Computed values

When Ta3Hf2MnSb2 in Pm is calculated with DFT-r2SCAN, the theoretical VBM–CBM gap is 0.00 eV.
When the (010) surface of Sr3As4 in Fdd2 (8.9 Å film) is calculated with HSE06@PBE, the theoretical VBM–CBM gap is 1.24 eV.
We ran DFT-PBE on Ni2CdO4 in I4_1/a and found that its theoretical VBM–CBM gap is 0.00 eV.
We ran PBE+D3(BJ) on ZrBr2Cl2 in P2 and found that its theoretical VBM–CBM gap is 2.78 eV.
When InAlO3 in C2/m is calculated with WC, the theoretical VBM–CBM gap is 2.39 eV.
When a SiO2(100) slab in Pna2_1 (film thickness 10.2 Å) is calculated with DFT-PBEsol, the theoretical VBM–CBM gap is 2.37 eV. When bulk SiO2 (amorphous, fused silica) is measured, the band gap is 9.0 eV (298 K).
When a CsCl-type YAu(110) slab (film thickness 7.6 Å) is calculated with DFT-PBE, the theoretical VBM–CBM gap is 0.00 eV.
We ran RPBE+D3(BJ) on Al4As3Sb in Cm and found that its theoretical VBM–CBM gap is 1.04 eV.
We ran HSE06@PBE on Be3ZnO4 in Amm2 and found that its theoretical VBM–CBM gap is 5.46 eV.
When a SrMgSeTe(11-20) slab in R3m (film thickness 8.7 Å) is calculated with DFT-PBE, the theoretical VBM–CBM gap is 1.83 eV.
We ran HSE06@PBE on In4Se3S in Pmn2_1 and found that its theoretical VBM–CBM gap is 1.11 eV.
We ran rev-vdW-DF2 on ZrRuN2 in R-3m and found that its theoretical VBM–CBM gap is 0.47 eV.